DFT results

## dissociation of adsorbed NH3 into adsorbed NH2 and H on F-precovered Mo(110) (7.1 F atoms per nm²), 1.12 nm² cell
harmonic transition-state theory on optB88-vdW//rev-vdW-DF2 results
remark: the same calculation in rev-vdW-DF2 missed its lab check on clean surfaces' barriers; the barrier may be too high, as the path starts above the reactants' lowest state; the layer rearranges into a higher form than its reference, and a lower one may exist
lg(k_fwd/s⁻¹) at 200 °C: 3.2
lg(k_fwd/s⁻¹) at 300 °C: 4.9
lg(k_fwd/s⁻¹) at 400 °C: 6.1
common logarithm of the rate constant of the back reaction in s⁻¹ per site, at 300 °C and unit coverages: 1.8

## the reaction Zn(C2H5)* + RuCl4* → Zn(C2H5)Cl* + RuCl3* on Ru(0001)
harmonic transition-state theory on rev-vdW-DF2 results
remark: this method missed its lab check on barriers; DFT didn't follow the whole path; a reactant or product has no intact minimum
log10(k_f/s⁻¹) at 200 °C, per site at unit coverages: -17.5
log10(k_f/s⁻¹) at 300 °C, per site at unit coverages: -12.1
log10(k_f/s⁻¹) at 400 °C, per site at unit coverages: -8.3